Computed values

## α-cristobalite SiO2(101) with 4.9 Si-H per nm², etch step (*O)3SiH + HCl(g) → (*O)3SiCl + H2(g) (HCl replacing H), 1.63 nm² cell
r2SCAN+rVV10 results
Si-Cl distance at the transition state (a bond that the reaction forms): 2.63 Å
H-H distance at the transition state (a bond that the reaction forms): 0.93 Å
chlorine–hydrogen separation in the transition state for the bond that breaks: 1.63 angstrom
silicon–hydrogen separation in the transition state for the bond that breaks: 1.66 angstrom
lower limit on the imaginary-mode frequency νi at the saddle point: 723 1/cm

## OH-passivated Si(111) with one OH per outermost Si atom, etch step (*Si)3Si(OH) + HCl(g) → (*Si)3SiCl + H2O(g) (HCl replacing OH), 1.15 nm² cell
r2SCAN+rVV10 results
remark: the saddle covers only a later part of the step
Si-Cl distance at the transition state (a bond that the reaction forms): 2.48 Å
O-H distance at the transition state (a bond that the reaction forms): 0.97 Å
chlorine–hydrogen separation in the transition state for the bond that breaks: 2.59 angstrom
silicon–oxygen separation in the transition state for the bond that breaks: 1.95 angstrom

## bare tungsten(110), reaction Si2Cl6 → Si2Cl3* + Cl* + Cl* + Cl* (in which further bonds part too), 1.13 nm² cell
r2SCAN+rVV10 results
Si–Cl separation at the saddle point for the bond that breaks: 2.07 angstrom
lower bound on the saddle-point imaginary frequency: 119 1/cm
zero-point energy correction to the transition-state energy relative to the separated reactants: -0.01 eV

## clean (110) surface of Mo, reaction SiH2Cl* → SiH2* + Cl* (further dissociation; following SiH2Cl2 → SiH2Cl* + Cl*; the grafted Si is bonded to three Mo of the surface), 1.12 nm² cell
r2SCAN+rVV10 results
transition-state interatomic distance of the Si–Cl bond broken in the reaction: 2.31 angstrom
minimum possible magnitude of the imaginary frequency at the saddle point: 53 1/cm

## β-Si3N4(0001) with 6.0 Si-H and 6.0 NH per nm², reaction Si-H* + HfCl4 → Si-Cl* + HfHCl3, 1.50 nm² cell
r2SCAN+rVV10 results
dTS(Si–Cl) of the bond formed in the reaction: 2.53 angstrom
dTS(Hf–H) of the bond formed in the reaction: 1.96 angstrom
Si–H separation at the saddle point for the bond that breaks: 1.62 angstrom
Hf–Cl separation at the saddle point for the bond that breaks: 2.61 angstrom
lower bound on the saddle-point imaginary frequency: 105 1/cm
zero-point energy correction to the transition-state energy relative to the separated reactants: 0.03 eV

## Si0.5Ge0.5(100)-(2×1):Cl (one Cl per dimer atom), etch step (*Ge)2(*GeCl)SiCl + HCl(g) → (*Ge)2SiCl2 + *GeHCl (HCl breaking the Si-Ge dimer bond), at the Si that starts bonded to Cl at 2.04, Ge at 2.38, Ge at 2.39 and Ge at 2.46 Å, whose 2.46 Å bond breaks, 1.22 nm² cell
r2SCAN+rVV10 results
remark: one random arrangement of the alloy
Si-Cl distance at the transition state (a bond that the reaction forms): 2.31 Å
Ge-H distance at the transition state (a bond that the reaction forms): 1.97 Å
chlorine–hydrogen separation in the transition state for the bond that breaks: 1.42 angstrom
silicon–germanium separation in the transition state for the bond that breaks: 2.98 angstrom
lower limit on the imaginary-mode frequency νi at the saddle point: 778 1/cm